First-principles data

[r2SCAN] Ba₃B₂O₆ (space group R3̄c, no. 167): highest phonon frequency = 1292 cm-1, highest longitudinal phonon frequency at gamma = 1292 cm-1
[r²SCAN+rVV10] Ba₂GeS₄ (space group Pnma, no. 62): highest phonon frequency = 445 cm-1, highest longitudinal phonon frequency at gamma = 441 cm-1, mean phonon frequency = 174 cm-1, Debye temperature of the mean phonon frequency = 334 K, widest phonon gap = 132 cm-1, zero point energy = 32.3 meV/atom